Simulation summary

vdW-DF-C09 predicts that a freestanding sheet of ZrSnS2Se2 (remark: doubtful) has an electron work function of 6.10 eV.
PBEsol predicts that MnFeCoNi (110) (Pmm2) (4.0 Å thick) has an electron work function of 4.61 eV.
LDA gives the (11-20) surface of VTiCN (R3m) (8.8 Å film) an electron work function of 4.13 eV.
PBEsol gives the (001) surface of IrCoGeSi (P21) (9.6 Å film) an electron work function of 4.56 eV.
PBEsol predicts that HfTiSi2 (010) (P21/m) (7.4 Å thick) has an electron work function of 3.60 eV.
r²SCAN gives HfWN2 (11-20) (P-6m2) (5.9 Å thick) an electron work function of 4.25 eV.
PBE predicts that the (001) surface of Ti3GaAl2 (P2/m) (6.9 Å film) has an electron work function of 4.33 eV.
LDA predicts that ScCu3 (100) (I4/mmm) (7.9 Å thick) has an electron work function of 4.13 eV.
LDA gives the (100) surface of CoNiSi4 (Pmmn) (7.5 Å film) an electron work function of 5.23 eV.
rev-vdW-DF2 gives distorted 1T-niobium ditelluride (010) (7.2 Å thick) an electron work function of 5.04 eV.
PBEsol gives a freestanding sheet of TiSSe (P3m1) (layer number N = 1) an electron work function of 5.46 eV.
PBEsol gives Th2CoN3 (100) (Immm) (7.0 Å thick) an electron work function of 3.30 eV.